Simulation summary

Crystal, Case, Method, Remark, "EB(In 3d5/2) (adsorbate-free surface E_vac = 0, calibrated to one experimental line) [eV]"
bare bixbyite In2O3(111), "surface In atom (bonded to 5 O, and to Cl of the adsorbate; 0.9 Å below the adsorbate-free surface's top heavy atom; one of 2 alike) beside reacted HCl (split into Cl (on In) and H (on O)), coverage 0.56 per nm²", HSE06 ΔSCF on r²SCAN+rVV10 geometries, "its lab check passed, but had no case like this; its calibration, in a metal, may not carry over; other products may be lower", 449.61